DFT results

Crystal; Space group; Case; Functional; Calculated energy gap [eV]
ordered Ge0.25Si0.75(100) slab; P-4m2, no. 115; 13.6 Å film, hydrogen-capped; HSE06 hybrid DFT; 1.42
ordered Ga0.4Al0.6P0.2Sb0.8; C2, no. 5; -; HSE03; 0.90
Ga2Al2PSb2As; Pmm2; -; WC; 0.17
ordered Hf0.5Zr0.5Ag(110) slab; P4mm, no. 99; 9.7 Å film; GGA-PBEsol; 0.00
Al2GaPN2; C2, no. 5; -; HSE03; 0.00
Cd3Zn2S3Te2; Cm; (010) surface, 4.2 Å film; HSE06 hybrid DFT; 3.16
K2Sn4SeS7; P1; -; HSE06 hybrid DFT; 2.57
BaCuPS4; I-4; (100) surface, 6.8 Å film; AM05; 2.64
BeZn2Te3(100) slab; Imm2, no. 44; 4.2 Å film; HSE12; 3.61
Pd2AsTe(11-20) slab; P-6m2, no. 187; 9.9 Å film; HSEsol; 0.00
zircon-type BiVO4; -; -; r2SCAN meta-GGA; 2.87
Nb2CSSe; P3m1, no. 156; atomically thin sheet, 2 layers; HSE06+D3(BJ); 0.00
ordered RuAl0.5Ga1.5; C2, no. 5; -; r2SCAN meta-GGA; 0.24
Cd5S3Se2; Imm2; (010) surface, 10.5 Å film; GGA-PBEsol; 1.41
VNiGe(010) slab; P21/m, no. 11; 8.1 Å film; HSE06 hybrid DFT; 0.00
VRu2Zn(110) slab; Fm-3m, no. 225; 8.4 Å film; HSE06 hybrid DFT; 0.00